Simulation summary

At the HSE12 level, Ba6FeCoC8 (P-1) (remark: doubtful: it includes the strain energy of another functional's geometry) shows a mixing energy relative to Ba3CoC4 and Ba3FeC4 in the C2/m structure of -35.00 meV/atom.